First-principles data

Compound & System & Theory & Smaller reactive Ru-C separation at the transition state [Å] & Longer of the two Ru-C distances involved in the reaction at the transition state [Å] & Reacting Ru···Ru separation at the saddle point [Å] \\
\hline
bare Ru(0001) slab & reaction RuCpEt(CO)2 → Ru(C5H5)Et(CO)* + CO* (RuCpEt(CO)2 = dicarbonyl(cyclopentadienyl)(ethyl)ruthenium) at a full inhibitor layer of (dimethylamino)trimethylsilane (bound by SiMe3(NMe2) → SiC5H14N* + ½ H2; 1.9 per nm²), less one molecule per cell,, surface cell area 1.57 nm² & r2SCAN+rVV10 & 2.04 & 2.42 & 2.66 \\